At the transition-state theory on optB88-vdW//r²SCAN+rVV10 (no better than guessing on published processes) level, the initial uptake of (benzene)(1,3-cyclohexadiene)ruthenium with no inhibitor on bare Ru(0001) surface relative to the AlN(0001) surface with NH2 on three quarters of its outermost Al atoms and NH3 on the remainder (precursor supplied at 10 Pa) (remark: r2SCAN+rVV10 missed its lab check on sticking probabilities; first steps on ideal surfaces, not a film's selectivity; the limits are for a further step that takes 1 s or no time; this approach missed its lab check on selectivity; uptake on AlN may be too low; uptake on Ru(0001) may be too high) shows a lower limit of log10 of the uptake rate on Ru(0001) over that on AlN (150 °C) of 24.2 and a upper limit of log10 of the uptake rate on Ru(0001) over that on AlN (150 °C) of 26.0.